Calculated properties

ScGaN2 (R-3m) (+1.5% uniaxial strain along [0001], other dimensions held) was studied in MACE-MPA-0 (machine-learned potential), where its E_strain equals 2.695 meV per atom and its σ_uniaxial (tensile > 0) equals 5.398 GPa.